With PBEsol ΔSCF on r²SCAN+rVV10 geometries, we obtain for a surface Ru atom (bonded to 2 H, O and 9 Ru; 1.1 Å below the adsorbate-free surface's top heavy atom) beside reacted SiH4 (split into SiH2 (on Ru) and 2 × H (on Ru)) on (0001) face of ruthenium with 25% of its hcp hollows filled by oxygen in a 2×2 superstructure (adsorbate coverage of 0.99 per nm²) (remark: its lab check passed, but had no case like this; other products may be lower) a Ru 3d5/2 core-level binding energy relative to E_F (calibrated against one experimental peak) of 279.97 eV and a Ru 3d5/2 chemical shift referenced to the substrate's own Ru 3d5/2 line of -0.03 eV.